Calculated properties

Compound & Case & Theory & Distance between the indium solute and its closest copper neighbor [angstrom] & net Bader charge of the In solute [e] & Site volume of the In solute from Voronoi tessellation [Å3] \\
\hline
In solute atom at the [001] symmetric tilt Σ5 (310) grain boundary in face-centred cubic Cu & most energetically favourable site, 1 impurity atom per 0.81 nm² & r2SCAN & 2.69 & 0.53 & 15.2 \\